hybrid DFT (HSE06) gives nickel monogermanide [Pmmn] (on the lattice of NiSi) a wavenumber of the lowest-lying optical phonon at the Brillouin zone centre (negative if imaginary) of 147.5 cm^-1.
DFT (PBEsol) gives PbCdPAs [R3m] (on the lattice of CdSnPAs) a mean density of states in a window of roughly ±0.2 eV centred on EF of 0.142 states/eV per atom.
r²SCAN+D3(BJ) predicts that 1T-hafnium(IV) selenide (-0.8% uniaxial strain along [1-100]) (remark: without LO-TO splitting) has a highest Γ-point phonon frequency of 223 cm^-1.
hybrid DFT (HSE06) gives Fe3Ni4Ge [P4/mmm] (at 8 GPa) (remark: doubtful: the cell isn't fully relaxed) a computed band gap Eg of 0.0 eV.